DFT results

* cubic InAs(110) grown on cubic GaSb(110): r2SCAN+rVV10 W_sep 1.39 J/m^2, shortest interatomic distance across the interface 2.46 Å, potential step due to the interface dipole 0.0166 eV
* apatite Ca5P3O12F(0001) grown on hexagonal MoTe2(0001): r2SCAN+rVV10 W_sep 0.312 J/m^2, shortest interatomic distance across the interface 3.17 Å, potential step due to the interface dipole -0.180 eV